ScHfTaO6 in P42nm, (100) surface, 4.8 Å film
functional: r2SCAN+D3(BJ)-ATM
electron affinity (EA): 3.52 eV

La₃AgO₆ (110) surface in P2/m, 6.4 Å film
functional: r2SCAN meta-GGA
E_surf: 0.75 J/m²